First-principles data

With r²SCAN, we obtain for Ag$_2$GeS$_2$Se$_2$Zn (Fmm2, no. 42) an atomic volume of 23.1 Å³/atom.
Calculations on PdNb2S4Se2 (C2/m) with HSE06+D3(BJ) yield an atomic volume of 18.7 Å³/atom.
Calculations on orthorhombic Bi$_2$O$_5$Si (Cmc2$_1$, no. 36) with r²SCAN yield an atomic volume of 14.0 Å³/atom.
With PBEsol, we obtain for SiV$_2$ (I4/mcm, no. 140) an atomic volume of 12.9 Å³/atom.
With PET-MAD-S 1.6 (machine-learned potential), we obtain for Ge$_8$SiSn$_3$ (P3m1, no. 156) an atomic volume of 25.7 Å³/atom.
Calculations on MoNbRhTa (F-43m, no. 216) with MACE-MPA-0 (machine-learned potential) yield an atomic volume of 16.5 Å³/atom.
With HSE06, we obtain for Ge$_5$Se$_5$SnTe (P3m1, no. 156) (at 0.5 GPa) an atomic volume of 24.4 Å³/atom.
Calculations on GeSY$_2$ (R-3m, no. 166) with WC yield an atomic volume of 22.5 Å³/atom.
With PET-OMAD-S (machine-learned potential), we obtain for MoSiSb (I4mm) an atomic volume of 16.5 Å³/atom.
Calculations on C$_5$Si$_4$Ti (P3m1, no. 156) with optB88-vdW yield an atomic volume of 11.0 Å³/atom.
Calculations on PbSSeZn (P6$_3$mc, no. 186) (at 1 GPa) with LDA yield an atomic volume of 23.4 Å³/atom.
With r2SCAN+SOC, we obtain for LaY3In4S12 (Pm) an atomic volume of 22.5 Å³/atom.